crystal	symmetry	functional	average volume per atom [Å³/atom]
Mg4SnSe5	R-3m	DFT-r2SCAN	21.9
Ga5Al3N5As3	Pm	DFT-r2SCAN	15.4
CuCd2GaS4	I-42m	DFT-HSE06	22.1
Mo2CrTaN4	P-3m1	DFT-PBEsol	9.6